We ran HSE06 on r2SCAN geometries on C interstitial at the C core of the vacancy-type Frank partial in SiC (space group P63mc) (4H polytype, Burgers vector 1/4[0001], line along ⟨11-20⟩, fault plane (0001), lowest core structure found, one defect per 12.3 Å of line) (remark: the same calculation in r2SCAN missed its lab check in Si; the core shifts or is rebuilt, so it depends on the defects' spacing; may include the metastable core's own relaxation) and found that its binding energy to the dislocation in charge state 0 (positive = attractive) is 5.03 eV, its binding energy to the dislocation in charge state +2 (positive = attractive) is 4.66 eV and its binding energy to the dislocation in charge state +1 (positive = attractive) is 4.75 eV.
When the band of the rock of CH3 bonded to N (the 2nd highest in wavenumber of 3 such; one mode per cell) at the reacting site after the step N-H* + Mo(NtBu)2(NMe2)2 → N-Mo(NtBu)2(NMe2)* + HNMe2 on β-Si3N4(0001) with 6.0 NH2 and 6.0 NH per nm² (1.5 nm² cell) is calculated with rev-vdW-DF2 (remark: such values missed their lab check in r2SCAN+rVV10; the product may have lower forms), the harmonic normal-mode frequency is 1102 cm⁻¹.